Computed values

Q: What does DFT (r2SCAN) give for thulium iron germanide (Tm₉Fe₁₀Ge₁₀) in Immm, no. 71?
A: The Bader volume averaged over Tm sites is 15.6 Å^3, the Bader volume averaged over Fe sites is 14.2 Å^3 and the Bader volume averaged over Ge sites is 22.2 Å^3.

Task: estimate the r2SCAN+U+rVV10 result for lithium vanadium iodide (Li₂VI₄) in Cmmm, no. 65.
Answer: ΔHf -1.1 eV atom⁻¹

Q: What does DFT (r2SCAN) give for sodium yttrium cadmium fluoride (Na₂YCdF₈) in Pmmm, no. 47?
A: The local magnetic moment on Cd is 0.10 Bohr magnetons.

Task: estimate the r2SCAN+U shifted to the HSE06 gap result for CrGeWO₆ in P4₂nm, no. 102.
Answer: ordinary refractive index at 589 nm 2.57 and n (E ∥ c, λ = 589 nm) 2.67